At the GGA-PBEsol level, the (110) surface of Zn2SeTe [I-42d] (6.2 Å film) shows an ionization energy of 5.40 eV.